At the r2SCAN+D3(BJ)-ATM level, the (100) facet of hafnium zirconium tin sulfide HfZrSn2S8 (space group I-4m2) (8.3 Å film) shows an E_surf of 0.42 J m-2.
At the GAM level, the (110) facet of Mn3Au4 intermetallic (space group I4/mmm) (11.7 Å film) (remark: not the ground state; doubtful: it includes the strain energy of another functional's geometry) shows an E_surf of 0.67 J m-2.
According to SG4, the (10-10) facet of Nb2IrCo3 intermetallic (space group P6_3/mmc) (4.1 Å film) (remark: doubtful: it includes the strain energy of another functional's geometry) has an E_surf of 2.89 J m-2.
According to BEEF-vdW, the (11-20) facet of rubidium lutetium oxide RbLuO2 (space group P6_3/mmc) (6.8 Å film) (remark: doubtful: it includes the strain energy of another functional's geometry) has an E_surf of 0.81 J m-2.
At the r²SCAN level, the (101) facet of Ag3Cu7 intermetallic (space group P4/mmm) (11.2 Å film) shows an E_surf of 1.47 J m-2.
According to HSE, the (101) surface of Hf2PdH2 (space group I4/mmm) (9.2 Å film) (remark: doubtful: it includes the strain energy of another functional's geometry) has an E_surf of 1.93 J m-2.
According to GGA-PBEsol, the (010) facet of Ni3Cu intermetallic (space group C2/m) (3.7 Å film) has an E_surf of 2.51 J m-2.
At the SOGGA level, the (100) facet of CaTaNO2 (space group I4/mcm) (8.1 Å film) (remark: doubtful: it includes the strain energy of another functional's geometry) shows an E_surf of 1.33 J m-2.
According to mBEEF, the (110) facet of Pb2CdSSe2 (space group I4mm) (11.9 Å film) (remark: doubtful: it includes the strain energy of another functional's geometry) has an E_surf of 0.11 J m-2.
According to GGA-PBEsol, the (10-10) facet of TaIrRh intermetallic (space group P6_3/mmc) (15.2 Å film) has an E_surf of 2.66 J m-2.
At the HSE level, the (110) facet of L21 MnPd2In (8.9 Å film) (remark: doubtful: it includes the strain energy of another functional's geometry) shows an E_surf of 1.13 J m-2.
According to HSE, the (10-10) surface of CaSn2Te3 (space group P-3m1) (15.4 Å film) has an E_surf of 0.34 J m-2.
According to HSE03, the (10-11) facet of SrAs2O6 (space group P6_3/mcm) (5.9 Å film) (remark: doubtful: it includes the strain energy of another functional's geometry) has an E_surf of 0.76 J m-2.
According to HSE, the (11-20) facet of SnGe3C2 (space group P3m1) (3.6 Å film) (remark: doubtful: it includes the strain energy of another functional's geometry) has an E_surf of 0.85 J m-2.
At the SevenNet-0 (machine-learned potential) level, the (101) facet of SrNi4In2 intermetallic (space group I4/mcm) (8.3 Å film) shows an E_surf of 1.01 J m-2.
At the GGA-PBEsol level, the (11-20) facet of BaYPd2Ga2 intermetallic (space group P-3m1) (6.8 Å film) shows an E_surf of 1.09 J m-2.